DFT results

Compound & Space group & System & Functional & Surface formation energy [J m⁻²] & experiment \\
\hline
O$_4$SnTi(010) surface & Cmmm, orthorhombic & O termination above TiSnO$_2$ & r2SCAN & 0.96 & - \\
Heusler GaMnRu$_2$(110) surface & Fm$\bar{3}$m, cubic & GaMnRu2 termination above GaMnRu2 & r2SCAN & 2.44 & - \\
Y11In6Ge4 & I4/mmm & (110) surface, ending in half a plane of Ge over 2 In & r2SCAN & 1.23 & - \\
goethite (iron(III) oxyhydroxide) & Pnma, orthorhombic & (100) face, O termination above H & r²SCAN+U & 0.66 & FeO(OH) (lepidocrocite (γ), Cmcm): mean surface energy = 0.62 J/m² (surface enthalpy, unhydrated surface) \\
MnIr6Al5 & Cmmm & (001) surface, ending in half a plane of Al over 3 Ir & r2SCAN & 2.81 & - \\
diindium pentatelluride(I) & Cc, monoclinic & (010) face, Te termination above Te and Te & r²SCAN+rVV10 & 0.31 & - \\
Ir$_3$Si$_5$Y$_2$(010) surface & Ibam, orthorhombic & Si termination above Ir & r2SCAN & 1.50 & - \\
BaF$_{11}$Zr$_2$(010) surface & Ibam, orthorhombic & F termination above 2 F & r2SCAN & 0.34 & - \\
BiO$_9$Ta$_3$(10$\bar{2}$) surface & P2$_1$/m, monoclinic & 2 O termination above 2 O and O & r2SCAN & 0.84 & - \\
ordered Ga$_{0.25}$Al$_{0.75}$Sb(100) surface & P$\bar{4}$3m, cubic & a half layer of GaAl termination above 2 Sb & r²SCAN+rVV10 & 1.01 & - \\
Ge$_2$MnRuY(001) surface & I$\bar{4}$m2, tetragonal & a half layer of Y termination above Ge & r2SCAN & 1.57 & - \\
N$_3$WY(11$\bar{1}$) surface & C2/c, monoclinic & W termination above YN & r2SCAN & 1.87 & - \\